Computed values

We ran r2SCAN+rVV10 on the reaction [C4H9S]* + WOCl4 → Cl* + [C4H9S]WOCl3* at a full inhibitor layer of butanethiol (bound by BuSH → C4H9S* + ½ H2; 5.6 per nm²), less one molecule per cell, on clean (100)-oriented TiN surface (1.78 nm² surface unit cell) (remark: not checked against measurements; other bonds change too; the reference layer relaxed to a lower form; the top may be a constrained point on the way into the layer) and found that its transition-state energy (relative to the separated reactants) is -0.51 eV.
When the reaction [C4H9S]* + HfCp(NMe2)3 → NMe2* + [C4H9S]Hf(C5H5)(NMe2)2 (HfCp(NMe2)3 = (cyclopentadienyl)tris(dimethylamido)hafnium) at a full inhibitor layer of butanethiol (bound by BuSH → C4H9S* + ½ H2; 6.1 per nm²) on clean (110) surface of tungsten (at a gas pressure of 10 Pa, in a 1.48 nm² simulation cell) is calculated with transition-state theory on rev-vdW-DF2//r2SCAN+rVV10 (remark: not checked against measurements; an inhibitor lifts off the surface, over an unknown barrier; from a constrained structure, not a true saddle; with estimated vibrations), the log10 of the rate constant of the reaction from the adsorbed state in s⁻¹ (250 °C) is -76.2.
When the reaction Mo(CO)6 → Mo(CO)5* + CO on a-HfO2 with 6.7 F/nm² (1.19 nm² surface unit cell) is calculated with rev-vdW-DF2//r2SCAN+rVV10 (remark: r2SCAN+rVV10 missed its lab check on barriers; includes a rearrangement of the surface; one patch of a glass that a learned potential made; the slab has a lower form), the activation barrier (from the adsorbed state) is 1.44 eV.
When the reaction O-H* + Hf(MeCp)2Me2 → O-Hf(MeCp)2Me* + CH4 (Hf(MeCp)2Me2 = dimethylbis(methylcyclopentadienyl)hafnium) on a-MoO3 with 4.1 OH/nm² (Mo native oxide model) (at a gas pressure of 10 Pa, in a 1.46 nm² simulation cell) is calculated with transition-state theory on rev-vdW-DF2//r2SCAN+rVV10 (remark: this method missed its lab check on sticking probabilities; from a constrained structure, not a true saddle; one patch of a glass that a learned potential made; with estimated vibrations), the log10 of the net rate per site in s⁻¹, ignoring competing reactions (150 °C) is 2.7, the log10 of the net rate per site in s⁻¹, ignoring competing reactions (250 °C) is 1.9, the log10 of the net rate per site in s⁻¹, ignoring competing reactions (350 °C) is 1.3 and the log10 of the net rate per site in s⁻¹, ignoring competing reactions (450 °C) is 0.9.
When tricarbonyl(1,3-cyclohexadiene)ruthenium adsorbed on a full inhibitor layer of pyridine (bound by pyridine → C5H4N* + ½ H2; 4.7 per nm²) on bare Cu(111) (1.48 nm² cell) is calculated with r2SCAN+rVV10 (remark: not checked against measurements), the molecular adsorption energy (negative if bound) is -0.45 eV.
When bis(ethylcyclopentadienyl)ruthenium adsorbed on a full inhibitor layer of (dimethylamino)dimethyl(3,3,3-trifluoropropyl)silane (bound by SiMe2(C2H4CF3)(NMe2) + H* → SiC5H10F3* + C2H7N; 2.1 per nm²) on amorphous SiO2 surface with an OH density of 4.1 nm⁻² (1.45 nm² surface unit cell) is calculated with transition-state theory on optB88-vdW//r2SCAN+rVV10 (remark: not checked against measurements; one patch of a glass that a learned potential made; the slab has a lower form; with estimated vibrations), the Arrhenius activation energy of molecular desorption (250 °C) is 0.98 eV, the log10 of the rate constant of molecular desorption in s⁻¹ (150 °C) is 6.5, the log10 of the rate constant of molecular desorption in s⁻¹ (250 °C) is 8.8 and the log10 of the rate constant of molecular desorption in s⁻¹ (350 °C) is 10.3.
When the reaction [C8H20NSi]* + Hf(NMe2)4 → NMe2* + [C8H20NSi]Hf(NMe2)3* (Hf(NMe2)4 = tetrakis(dimethylamido)hafnium) at a full inhibitor layer of butyl(dimethylamino)dimethylsilane (bound by SiMe2(nBu)(NMe2) → SiC8H20N* + ½ H2; 1.9 per nm²), less one molecule per cell, on clean (0001) surface of ruthenium (1.57 nm² surface unit cell) is calculated with optB88-vdW//r2SCAN+rVV10 (remark: not checked against measurements; from a constrained structure, not a true saddle), the transition-state energy (relative to the separated reactants) is 0.26 eV and the activation barrier (from the adsorbed state) is 2.25 eV.